First-principles data

A C atom (in C3H9O5Si; bonded to 3 H and O; one of 3 alike) of the adsorbed product of the step O-SiMe(OMe)2* + O3 → O-Si(OMe)2(OOOMe)* (earlier: SiMe(OMe)3 binds at O-H and loses OMe as MeOH) on hydroxylated α-cristobalite SiO₂(101) (single silanols, 4.9 OH/nm²) (adsorbate coverage of 0.61 per nm²) was studied in HSE06 ΔSCF on r2SCAN+rVV10 geometries (remark: its lab check passed, but had no case like this; the product may have lower forms), where its BE(C 1s) relative to E_vac of the surface prior to adsorption (single-line experimental calibration) equals 292.50 eV. A C atom (in C2H5Zn; bonded to 3 H and C) of the adsorbed product of the step ZnEt2 → ZnEt* + Et* on bare Pt(111) (coverage 0.94 per nm²) was studied in r2SCAN ΔSCF on r2SCAN+rVV10 geometries (remark: its lab check passed, but had no case like this; the program warned about the relaxation's electronic state; the product may have lower forms), where its binding energy of the C 1s photoemission line (zero at the Fermi level, calibrated using one measured line) equals 283.66 eV. A C atom (in C6H15InN; bonded to 2 H and 2 C) of the adsorbed product of the step O-H* + InMe2(dmp) → O-InMe(dmp)* + CH4 (dmp = 3-dimethylaminopropyl) on ZnO(0001) (wurtzite, hydroxylated, 5.6 bridging OH/nm²) (adsorbate coverage of 0.92 per nm²) was studied in HSE06 ΔSCF on r2SCAN+rVV10 geometries (remark: its lab check passed, but had no case like this; the slab has an unscreened polarization field; the slab's own field lowers the top's lines by roughly 0.2 eV against the substrate's; the product may have lower forms), where its BE(C 1s) relative to E_vac of the surface prior to adsorption (single-line experimental calibration) equals 288.40 eV. Within RPBE ΔSCF on r2SCAN+rVV10 geometries, a C atom (bonded to 3 H and C; C-C 1.52 Å) of intact adsorbed AlEt3 on clean W(110) (adsorbate coverage of 0.88 per nm²) (remark: its lab check passed, but had no case like this; at best metastable, as a reacted form is lower) is found to have a binding energy of the C 1s photoemission line (zero at the Fermi level, calibrated using one measured line) of 284.63 eV. A C atom (bonded to 3 H and N; C-N 1.49 Å) of intact adsorbed Ta(NMe2)5 on monoclinic HfO₂ (-111) surface after fluorination (18.3 × 10¹⁴ F atoms/cm²) (adsorbate coverage of 0.76 per nm²) was studied in PBEsol ΔSCF on r2SCAN+rVV10 geometries (remark: its lab check passed, but had no case like this; the surface is metastable, as it has a lower form; a bond of the surface opens), where its BE(C 1s) relative to E_vac of the surface prior to adsorption (single-line experimental calibration) equals 291.99 eV. Within PBEsol ΔSCF on r2SCAN+rVV10 geometries, a C atom (bonded to 3 H and C) of intact adsorbed Si(nPr)Cl3 on hydroxylated anatase TiO₂(001) at a terminal OH coverage of 4.7 nm⁻² (adsorbate coverage of 0.78 per nm²) (remark: its lab check passed, but had no case like this; the real surface's full reconstruction is left out) is found to have a BE(C 1s) relative to E_vac of the surface prior to adsorption (single-line experimental calibration) of 289.76 eV. Within HSE06 ΔSCF on r2SCAN+rVV10 geometries, a C atom (in C12H29N3Ta; bonded to N and 3 C) of reacted Ta(NtBu)(NEt2)3 (split into C12H29N3Ta (on O and Zr) and C4H10N (on Zr)) on clean m-ZrO₂(-111) (adsorbate coverage of 0.56 per nm²) (remark: its lab check passed, but had no case like this; other products may be lower) is found to have a BE(C 1s) relative to E_vac of the surface prior to adsorption (single-line experimental calibration) of 291.24 eV. Within PBEsol ΔSCF on r2SCAN+rVV10 geometries, a C atom (in C2H5O; bonded to 2 H, O and C) of reacted EtOH (split into C2H5O (on Ti) and H (on Ti)) on bare Ti(0001) (coverage 0.84 per nm²) (remark: its lab check passed, but had no case like this; other products may be lower) is found to have a binding energy of the C 1s photoemission line (zero at the Fermi level, calibrated using one measured line) of 286.58 eV. Within PBEsol ΔSCF on r2SCAN+rVV10 geometries, a C atom (in C2H6ClSi; bonded to 3 H and Si; one of 2 alike) of reacted SiMe2Cl2 (split into C2H6ClSi (on Ir and O) and Cl (on Ir)) on 0.25 ML O(fcc)/Ir(111)-(2×2) (adsorbate coverage of 0.98 per nm²) (remark: its lab check passed, but had no case like this; other products may be lower) is found to have a binding energy of the C 1s photoemission line (zero at the Fermi level, calibrated using one measured line) of 283.66 eV. Within PBEsol ΔSCF on r2SCAN+rVV10 geometries, a C atom (in C2H5; bonded to 2 H and C, and to 2 Cu of the surface) of the adsorbed product of the step ZnEt2 → ZnEt* + Et* on clean Cu(100) (adsorbate coverage of 0.99 per nm²) (remark: its lab check passed, but had no case like this; the product may have lower forms) is found to have a binding energy of the C 1s photoemission line (zero at the Fermi level, calibrated using one measured line) of 283.56 eV. Within r2SCAN ΔSCF on r2SCAN+rVV10 geometries, a C atom (in C2H5; bonded to 2 H and C, and to Ga of the surface) of reacted AlEt3 (split into C4H10Al (on Ga and O) and C2H5 (on Ga)) on bare β-Ga2O3(010) (coverage 0.73 per nm²) (remark: its lab check passed, but had no case like this; the surface is metastable, as it has a lower form; other products may be lower) is found to have a BE(C 1s) relative to E_vac of the surface prior to adsorption (single-line experimental calibration) of 289.40 eV. Within r2SCAN ΔSCF on r2SCAN+rVV10 geometries, a C atom (in CH3O; bonded to 3 H and O) of the adsorbed product of the step MeOH → OMe* + H* (MeOH dissociates at a bond to H) on bare InP(110) (coverage 0.68 per nm²) (remark: its lab check passed, but had no case like this; the product may have lower forms) is found to have a BE(C 1s) relative to E_vac of the surface prior to adsorption (single-line experimental calibration) of 289.98 eV. Within HSE06 ΔSCF on r2SCAN+rVV10 geometries, a C atom (bonded to H, 2 C and Ru; one of 7 alike) of intact adsorbed RuCp2 on bare β-Si3N4(0001) (coverage 0.67 per nm²) (remark: its lab check passed, but had no case like this; the surface is metastable, as it has a lower form; partly dissociated, with a bond stretched by over 18%) is found to have a BE(C 1s) relative to E_vac of the surface prior to adsorption (single-line experimental calibration) of 290.98 eV. A C atom (in CH2O; bonded to 2 H and O, and to Rh of the surface) of the adsorbed product of the step OMe* → H2C=O* + H* (earlier: OMe is adsorbed alone) on clean Rh(111) (adsorbate coverage of 1.01 per nm²) was studied in PBEsol ΔSCF on r2SCAN+rVV10 geometries (remark: the product may have lower forms), where its binding energy of the C 1s photoemission line (zero at the Fermi level, calibrated using one measured line) equals 284.54 eV. Within PBEsol ΔSCF on r2SCAN+rVV10 geometries, a C atom (bonded to H and 2 O, and to Ta of the surface) of intact adsorbed HCOOH on clean Ta(110) (adsorbate coverage of 0.81 per nm²) is found to have a binding energy of the C 1s photoemission line (zero at the Fermi level, calibrated using one measured line) of 287.06 eV. A C atom (bonded to 3 H and Al; C-Al 2.00 Å; one of 2 alike) of intact adsorbed AlMe3 on AlN(10-10), with one NH2 on each top Al and one H on each top N (coverage 1.08 per nm²) was studied in PBEsol ΔSCF on r2SCAN+rVV10 geometries (remark: its lab check passed, but had no case like this), where its BE(C 1s) relative to E_vac of the surface prior to adsorption (single-line experimental calibration) equals 287.27 eV. Within PBEsol ΔSCF on r2SCAN+rVV10 geometries, a C atom (in C4H10AlO; bonded to 3 H and Al) of the adsorbed product of the step Ge-H* + AlMe2(OiPr) → Ge-AlMe(OiPr)* + CH4 on Ge(100)-(2×1) with two H atoms per dimer, one at each end (adsorbate coverage of 0.78 per nm²) (remark: its lab check passed, but had no case like this; the product may have lower forms) is found to have a BE(C 1s) relative to E_vac of the surface prior to adsorption (single-line experimental calibration) of 288.41 eV. Within PBEsol ΔSCF on r2SCAN+rVV10 geometries, a C atom (bonded to 3 C and Ru) of intact adsorbed Ru(EtCp)2 on uncovered (100) face of Si₀.₅Ge₀.₅, reconstructed into asymmetric dimers with primitive (2×2) periodicity (adsorbate coverage of 0.82 per nm²) (remark: its lab check passed, but had no case like this; one random arrangement of the alloy; partly dissociated, with a bond stretched by over 18%; less sure, as electrons probably drifted into a level that the hole pulls down) is found to have a BE(C 1s) relative to E_vac of the surface prior to adsorption (single-line experimental calibration) of 290.07 eV. A C atom (bonded to 3 H and Zn; one of 2 alike) of intact adsorbed ZnMe2 on clean Ru(0001) (adsorbate coverage of 0.99 per nm²) was studied in PBEsol ΔSCF on r2SCAN+rVV10 geometries (remark: its lab check passed, but had no case like this; at best metastable, as a reacted form is lower), where its binding energy of the C 1s photoemission line (zero at the Fermi level, calibrated using one measured line) equals 283.31 eV. A C atom (in C6H16HfN2; bonded to 3 H and N; one of 2 alike) of the adsorbed product of the step O-H* + O-Hf(NEtMe)3* → (O)2Hf(NEtMe)2* + HNEtMe (earlier: Hf(NEtMe)4 binds at O-H and loses NEtMe as HNEtMe) on non-crystalline InGaZnO₄ carrying 6.9 OH per nm² of surface (adsorbate coverage of 0.86 per nm²) was studied in PBEsol ΔSCF on r2SCAN+rVV10 geometries (remark: its lab check passed, but had no case like this; one small patch, and a learned potential made the glass; the surface is metastable, as it has a lower form; the product may have lower forms), where its BE(C 1s) relative to E_vac of the surface prior to adsorption (single-line experimental calibration) equals 290.73 eV. A C atom (bonded to 3 H and C) of intact adsorbed EtSH on bare GaN(10-10) (coverage 1.01 per nm²) was studied in r2SCAN ΔSCF on r2SCAN+rVV10 geometries (remark: its lab check passed, but had no case like this; at best metastable, as a reacted form is lower), where its BE(C 1s) relative to E_vac of the surface prior to adsorption (single-line experimental calibration) equals 290.53 eV. Within r2SCAN ΔSCF on r2SCAN+rVV10 geometries, a C atom (bonded to N and 3 C; one of 2 alike) of intact adsorbed SiH2(NHtBu)2 on clean Mo(110) (adsorbate coverage of 0.65 per nm²) (remark: its lab check passed, but had no case like this; at best metastable, as a reacted form is lower) is found to have a binding energy of the C 1s photoemission line (zero at the Fermi level, calibrated using one measured line) of 286.48 eV. A C atom (bonded to 3 H and N; one of 3 alike) of intact adsorbed NMe3 on clean Co(0001) (adsorbate coverage of 1.19 per nm²) was studied in r2SCAN ΔSCF on r2SCAN+rVV10 geometries (remark: its lab check passed, but had no case like this), where its binding energy of the C 1s photoemission line (zero at the Fermi level, calibrated using one measured line) equals 285.59 eV. A C atom (bonded to 3 H and N; the higher in binding energy of 2 such) of intact adsorbed SiMe3(NMe2) on bare 4H-SiC(11-20) (coverage 0.93 per nm²) was studied in PBEsol ΔSCF on r2SCAN+rVV10 geometries (remark: its lab check passed, but had no case like this; at best metastable, as a reacted form is lower), where its BE(C 1s) relative to E_vac of the surface prior to adsorption (single-line experimental calibration) equals 291.22 eV and its C 1s CLS relative to the substrate component equals 3.12 eV.